| Formula | Space group | Case | Theory | Ionisation energy [eV] |
|---|---|---|---|---|
| (100)-oriented CaMoSiO<sub>5</sub> surface | C2/c | terminated by O over O and CaMoSiO, from the bulk band edges | HSE06 hybrid DFT | 5.16 |
| LaIrO3 | Pnma | (001) surface, ending in 2 O over O, from the bulk band edges | r2SCAN meta-GGA | 4.44 |
| (311)-oriented AlNb<sub>4</sub>Te<sub>4</sub>Se<sub>4</sub> surface | F-43m | terminated by TeSe (out of TeSe<sub>2</sub>) over Al, from the bulk band edges | HSE06 hybrid DFT | 5.48 |
| BaHfTe3 | Pnma | (001) surface, ending in Te over Ba, from the bulk band edges | HSE06 hybrid DFT | 4.26 |